| compound | space group | system | theory | result |
|---|---|---|---|---|
| tetragonal Hf2Ge | I4/mcm | ε_[100] = +1.5%, uniaxial | r2SCAN+SOC | mean atomic volume 19.3 A^3/atom |
| trigonal AuBiAs | P3m1 | - | r2SCAN meta-GGA | density of states within about 0.2 eV of the Fermi energy 0.481 states/eV per atom; Fermi velocity averaged over the Fermi surface 8.990 10⁵ m/s |
| cubic CaAgLaGa | F-43m | - | DFT (PBEsol) | mean atomic volume 25.1 A^3/atom |
| tetragonal TiTa2Mo5 | I4/mmm | - | r2SCAN+SOC | mean atomic volume 16.1 A^3/atom |